Computed values

Task: estimate the r²SCAN result for ullmannite-type IrSbSe (space group P213).
Answer: bulk modulus K 143 GPa

Q: What does optB88-vdW give for IrPtAl$_2$ (space group P4/mmm, tetragonal)?
A: The bulk modulus K is 208 GPa.

Task: estimate the GGA-PBEsol result for RbCsZn$_2$AsP (space group C2/m, monoclinic).
Answer: bulk modulus K 36 GPa

Task: estimate the MACE-MPA-0 (machine-learned potential) result for Ti$_2$Cr$_3$Mo (space group R$\bar{3}$m, rhombohedral).
Answer: bulk modulus K 182 GPa

Q: What does GGA-PBEsol give for BaLaZr$_2$O$_5$ (space group P4/mmm, tetragonal)?
A: The bulk modulus K is 146 GPa.

Task: estimate the GGA-PBEsol result for Li2ScBO4 (space group I-4).
Answer: bulk modulus K 101 GPa

Task: estimate the SevenNet-l3i5 (machine-learned potential) result for Mg$_2$Pd$_3$Si (space group R$\bar{3}$m, rhombohedral).
Answer: bulk modulus K 119 GPa

Q: What does PET-OMat-S (machine-learned potential) give for CoPd3Ni8 (space group C2/m)?
A: The bulk modulus K is 183 GPa.

Q: What does PET-MAD-S 1.6 (machine-learned potential) give for AgCu$_2$AsSe$_4$ (space group I$\bar{4}$2m, tetragonal)?
A: The bulk modulus K is 61 GPa.

Q: What does PET-MAD-S 1.6 (machine-learned potential) give for TiPtCu (space group P4/nmm)?
A: The bulk modulus K is 147 GPa.

Task: estimate the PET-OMat-S (machine-learned potential) result for Ti2PdSi2 (space group Immm).
Answer: bulk modulus K 150 GPa

Q: What does PET-OMat-S (machine-learned potential) give for ErMo5 (space group P4/mmm)?
A: The bulk modulus K is 163 GPa.

Task: estimate the GGA-PBEsol result for SrCdSn$_2$O$_6$ (space group R3, rhombohedral).
Answer: bulk modulus K 151 GPa

Q: What does GGA-PBEsol give for zinc-blende Si$_{0.5}$Ge$_{0.5}$ (space group F$\bar{4}$3m, cubic) (at 6 GPa)?
A: The bulk modulus K is 107 GPa.

Task: estimate the PET-OMAD-S (machine-learned potential) result for Au$_2$GeSe$_2$Te (space group Imm2, orthorhombic).
Answer: bulk modulus K 63 GPa

Task: estimate the GGA-PBEsol result for Ca$_4$Au$_4$AsP$_3$ (space group Fmm2, orthorhombic).
Answer: bulk modulus K 76 GPa